* ordered GaSe0.75S0.25 (C2/m, no. 12), isolated sheet, 3 layers: rVV10 harmonic average of the effective mass of holes over crystal directions 1.927 m0
* Rb4IBr3F4 (Amm2, no. 38): DFT (PBEsol) harmonic average of the effective mass of holes over crystal directions 1.872 m0, mixing energy relative to RbIF and RbBrF in the I4/mmm structure -3.822 meV atom⁻¹
* Sn3Si2CGe4 (C2, no. 5): r2SCAN meta-GGA harmonic average of the effective mass of holes over crystal directions 0.062 m0, mixing energy relative to Si5CGe4 and Sn5CGe4 in the I-4 structure 14.24 meV atom⁻¹
* TiSnPtS6 (R3, no. 146), isolated sheet, 4 layers: HSEsol harmonic average of the effective mass of holes over crystal directions 3.094 m0
* TlCdF2Br (P4mm, no. 99): DFT-LDA harmonic average of the effective mass of holes over crystal directions 1.505 m0
* CsHF2 (C2/m, no. 12): DFT (PBEsol) (remark: doubtful) harmonic average of the effective mass of holes over crystal directions 3.474 m0
* Ba2H2BrCl3 (Pm): r2SCAN meta-GGA (remark: doubtful) harmonic average of the effective mass of holes over crystal directions 1.587 m0
* VPO5 (P4/nmm), sheet, 1 layer: r2SCAN+D3(BJ) harmonic average of the effective mass of holes over crystal directions 1.642 m0
* pyrochlore Sc2Si2O7 (Fd-3m, no. 227): TASK harmonic average of the effective mass of holes over crystal directions 1.461 m0
* Sr2Ag2ZrSe2S3 (C2/m, no. 12): r2SCAN meta-GGA harmonic average of the effective mass of holes over crystal directions 0.443 m0, mixing energy relative to Sr2Ag2ZrS5 and Sr2Ag2ZrSe5 in the C2/m structure 10.07 meV atom⁻¹
* LiAgCuPS4 (Aem2, no. 39): r2SCAN meta-GGA (remark: doubtful) harmonic average of the effective mass of holes over crystal directions 0.815 m0
* Ba2CrO3F (P4/nmm): r2SCAN+rVV10 harmonic average of the effective mass of holes over crystal directions 3.112 m0, maximum spin magnetic moment on a single atom 2.445 μ_B
* Sc4N2Se3 (C2/m, no. 12): SCAN+rVV10 (remark: doubtful) harmonic average of the effective mass of holes over crystal directions 0.691 m0
* InGa2TeSSe (Cm, no. 8): rev-vdW-DF2 harmonic average of the effective mass of holes over crystal directions 0.906 m0, mixing energy relative to InGa2Te2Se and InGa2S2Se in the Cm structure 10.21 meV atom⁻¹
* SrNiO3 (P63mc, no. 186): DFT (PBEsol) harmonic average of the effective mass of holes over crystal directions 3.719 m0, G_VRH 25.48 GPa, VRH Young's modulus 69.39 GPa, second-order elastic constant C11 165.8 GPa, second-order elastic constant C12 51.87 GPa
* Ca4Cd2AsPSb2 (Cm, no. 8): r2SCAN meta-GGA harmonic average of the effective mass of holes over crystal directions 0.468 m0, median ħω of optical transitions 3.517 eV, mixing energy relative to Ca2CdAsSb and Ca2CdPSb in the Cmc21 structure 0.966 meV atom⁻¹